According to PBE, HfZrO4 (P21) has a mean Hf–neighbor distance (7 nearest neighbors) of 2.163 Å.

At the PBEsol level, Hf2ZrTiO8 (Pm, No. 6) shows a mean Hf–neighbor distance (7 nearest neighbors) of 2.138 Å.